When AuAgS4 in P2/c is calculated with GGA-PBEsol (remark: doubtful: the gap is so narrow that the bands may be inverted), the electron effective mass m* is 0.26 m_0. When Al2PdFe in P4/mmm, #123 is calculated with r²SCAN, the formation energy is -0.57 eV atom⁻¹. We ran rev-vdW-DF2 on Zr3Br2Cl4 in P3m1, #156 and found that its mean atomic volume is 23.1 Å^3/atom. We ran LDA on Al10TiTa in R-3, #148 (biaxially strained by -1.5% in the (11-20) plane, cell otherwise fixed) and found that its DOS within ~0.4 eV of EF is 0.448 states/eV per atom. We ran r²SCAN on Be8HfNb3 in Fmmm and found that its formation energy is -0.21 eV atom⁻¹. We ran GGA-PBEsol on MnCo3Fe4 in Pmmm, #47 (remark: doubtful) and found that its net magnetic moment μ is 0.75 Bohr magnetons per atom. When Zn2Mg2CaSrGe4 in C222, #21 ([001] axis strained uniaxially by -1%) is calculated with GGA-PBEsol, the energy relative to the unstrained structure is 0.509 meV per atom and the σ (uniaxial, tension positive) is -0.628 GPa. We ran r²SCAN on Ni7Re in Fm-3m, #225 and found that its net magnetic moment μ is 0.46 Bohr magnetons per atom. We ran r²SCAN on Au4Ti in I4/m, #87 (under biaxial strain of -1% in the (001) plane) and found that its unit-cell parameter a is 6.468 Å, its unit cell dimension c is 4.034 Å, its D_calc is 16.44 g/cm3, its nearest-neighbor distance averaged over all atoms is 2.815 Å, its shortest center-to-vertex distance in the Au coordination polyhedron is 2.805 Å and its distance from Au to its farthest first-shell neighbor is 2.999 Å. Experiment gives unstrained Au4Ti (NiMo4 type, I4/m) a = 6.485 Å. We ran PET-MAD-S 1.6 (machine-learned potential) on ZnRh2Ba2 in C2/c, #15 and found that its formation energy is -0.35 eV atom⁻¹. We ran optB88-vdW on simple cubic silicon and found that its DOS within ~0.2 eV of EF is 0.454 states/eV per atom and its average band velocity magnitude at EF is 12.89 10⁵ m/s. When HgZn2Te3 in Imm2 is calculated with PET-OMAD-S (machine-learned potential), the isotropic shear modulus μ (Hill approximation) is 18.13 GPa, the E_Hill is 48.04 GPa, the Poisson's ratio (Hill) is 0.325, the polycrystalline longitudinal sound velocity is 3.256 km s⁻¹, the isotropic aggregate VS is 1.660 km s⁻¹ and the Debye temperature from elastic constants is 178.1 K. When SrKSb in P63/mmc, #194 is calculated with MACE-MPA-0 (machine-learned potential), the lowest q = 0 optical phonon frequency ν_opt (minus sign if imaginary) is 59.79 cm^-1. When Al3Ni2Pt in P4/mmm, #123 is calculated with GGA-PBEsol, the DOS within ~0.4 eV of EF is 0.405 states/eV per atom. When Ag2BaSiS3Se in P1, #1 is calculated with HSE, the strong-absorption onset (α = 10 μm⁻¹) is 3.586 eV, the 589 nm reflectivity is 18.61 %, the refractive index at a wavelength of 589 nm is 2.517, the optical constant k at λ = 589 nm is 0.002, the refractive index at a wavelength of 193 nm is 2.375 and the optical constant k at λ = 193 nm is 1.632. We ran rVV10 on VSnS2Se2 in P-6m2, #187 and found that its formation energy is -0.37 eV atom⁻¹. When Fe3N8 in R-3m, #166 (120° spin structure) is calculated with r²SCAN, the net magnetic moment μ is 0.00 Bohr magnetons per atom. We ran r²SCAN on Zr4N5 in I4/m (+0.8% biaxial strain in the (001) plane) and found that its unit-cell parameter a is 7.321 Å, its unit cell dimension c is 4.433 Å, its D_calc is 6.079 g/cm3, its nearest-neighbor distance averaged over all atoms is 2.190 Å, its shortest center-to-vertex distance in the N coordination polyhedron is 2.185 Å and its distance from N to its farthest first-shell neighbor is 2.450 Å. When Sr3Al3Si2NbO14 in P321, #150 is calculated with LDA (remark: doubtful), the directional harmonic mean hole mass ⟨1/mh*⟩⁻¹ is 2.706 m_0. When SnGe5Pb2 in Pmm2 (-1.5% uniaxial strain along [001]) is calculated with r²SCAN, the unit-cell parameter a is 4.285 Å, the cell parameter along the b axis is 8.713 Å, the unit cell dimension c is 6.106 Å, the D_calc is 6.529 g/cm3, the nearest-neighbor distance averaged over all atoms is 2.571 Å and the shortest center-to-vertex distance in the Pb coordination polyhedron is 2.700 Å. We ran r²SCAN on Pt2Si3 in P63/mmc, #194 (remark: doubtful: two programs disagree under PBEsol) and found that its refractive index at a wavelength of 193 nm is 1.999. When hexagonal niobium diboride is calculated with PET-OMAD-S (machine-learned potential), the mean atomic volume is 9.1 Å^3/atom. We ran r²SCAN on Sn2Pd2Y in I4/mmm, #139 and found that its DOS within ~0.2 eV of EF is 0.485 states/eV per atom. We ran r²SCAN on GaFe2Mn in P4/mmm, #123 (remark: doubtful) and found that its formation energy is -0.12 eV atom⁻¹.